DFT results

## RbCuTe (space group P63/mmc)
r2SCAN meta-GGA results
CBM effective mass: 0.14 m_0

## Sr3Ca5N4Se (space group Cm)
DFT (PBEsol) results
remark: doubtful: the gap is so narrow that the bands may be inverted
CBM effective mass: 1.20 m_0

## RbPtO6Br (space group P312)
TASK results
CBM effective mass: 3.68 m_0

## Sn3Si5GeC3 (space group Cm)
HSE06 hybrid DFT results
remark: doubtful: the gap is so narrow that the bands may be inverted
CBM effective mass: 0.12 m_0

## InGaTe5 (space group I-4)
r2SCAN meta-GGA results
CBM effective mass: 0.23 m_0

## MgLu2HfO6 (space group R-3)
DFT (PBEsol) results
CBM effective mass: 0.44 m_0